DFT results

At the DD-PBE0 on HSE06 geometries level, Re on the Ga site in beta-Ga2O3 (space group C2/m, monoclinic) (charge +1, spin 3/2, on the Ga site with 6 O at a mean 2.00 Å, about Cs symmetry, nucleus: Ga with 4 O at 1.83 to 1.86 Å, 3.39 Å from the atom with the most spin, mean of 2 alike) (remark: the isotropic part lacks core polarization) shows a gallium-69 contact hyperfine constant of 20.8 MHz and an anisotropic part (A∥ − a_iso)/2 of the ⁶⁹Ga hyperfine interaction of 1.24 MHz.
At the DD-PBE0 on HSE06 geometries level, Li on Ga's site next to S on N's site in wurtzite GaN (space group P63mc) (charge +1, spin 1, about Cs symmetry, nucleus: Ga with 3 N at 1.91 to 1.93 Å and 1 S at 2.29 Å, 4.87 Å from the atom with the most spin) (remark: the isotropic part lacks core polarization) shows a gallium-69 contact hyperfine constant of -5.54 MHz and an anisotropic part (A∥ − a_iso)/2 of the ⁶⁹Ga hyperfine interaction of 1.22 MHz.
According to r2SCAN on HSE06 geometries, a Ti interstitial defect in gallium arsenide (GaAs) (charge +2, spin 1, about C3v symmetry, nucleus: Ga with 4 As at 2.44 to 2.46 Å, 6.21 Å from the atom with the most spin, mean of 3 alike) (remark: the isotropic part lacks core polarization; in a test radical the isotropic part was over 25% off the all-electron value) has a gallium-69 contact hyperfine constant of 4.43 MHz and an anisotropic part (A∥ − a_iso)/2 of the ⁶⁹Ga hyperfine interaction of 0.14 MHz.
According to hybrid DFT (HSE06), a F interstitial defect complexed with Ga on the In site in bixbyite In2O3 (charge 0, spin 1/2, on the In site with 6 O at a mean 2.18 Å, about C1 symmetry, nucleus: Ga with 6 O at 1.93 to 2.12 Å, part of the defect, 1.95 Å from the atom with the most spin) (remark: the isotropic part lacks core polarization) has a gallium-69 contact hyperfine constant of -90.1 MHz and an anisotropic part (A∥ − a_iso)/2 of the ⁶⁹Ga hyperfine interaction of -1.06 MHz.